Computed values

When 2H-vanadium diselenide [#194] is calculated with r2SCAN+rVV10, the computed VBM–CBM gap is 0.36 eV.

We ran hybrid DFT (HSE06) on Mn$_{5}$O$_{8}$ [#12] and found that its computed VBM–CBM gap is 2.66 eV.

We ran DFT (r2SCAN) on V$_{5}$NbC$_{3}$ [#12] and found that its computed VBM–CBM gap is 0.00 eV.

When Bi4As2Se3 [P-3m1] (start: HSE06) is calculated with GW (G₀W₀@HSE06), the computed VBM–CBM gap is 0.47 eV.

We ran DFT (r2SCAN) on Pr2Mn4Co13 [P1] (no spin) (remark: 4f levels left out) and found that its computed VBM–CBM gap is 0.00 eV.

When In$_{2}$MgN$_{2}$ [#194] is calculated with hybrid DFT (HSE06), the computed VBM–CBM gap is 1.14 eV.

When Mn$_{3}$Ag$_{4}$O$_{8}$ [#155] is calculated with r2SCAN+U, the computed VBM–CBM gap is 1.03 eV.

We ran DFT (r2SCAN) on IrMn$_{3}$ [#194] and found that its computed VBM–CBM gap is 0.00 eV. In experiments on IrMn3 (L12 (AuCu3 type), Pm-3m), the band gap is 0 eV (metallic, no gap).